Simulation summary

r²SCAN gives Ca2AuGa (space group P21/m) a mean Ca Bader volume of 15.7 Å^3, a mean Au Bader volume of 38.3 Å^3 and a mean Ga Bader volume of 34.0 Å^3.
r²SCAN predicts that rhombohedral AgGa₂Al (space group R3m, No. 160) has a mean Ag Bader volume of 18.0 Å^3, a mean Ga Bader volume of 18.3 Å^3 and a mean Al Bader volume of 13.0 Å^3.